First-principles data

Within G0W0 from r²SCAN, HfRu6P4 (P-6m2) is found to have a G0W0 electron lifetime at 2 eV of 9.0 fs, an electron inelastic mean free path λ at 2 eV in the G0W0 approximation of 1.6 nm, an electron inelastic mean free path λ at 5 eV in the G0W0 approximation of 0.7 nm, an inelastic lifetime τ of 2 eV holes in the G0W0 approximation of 5.5 fs and a hole IMFP at 2 eV (G0W0) of 0.9 nm.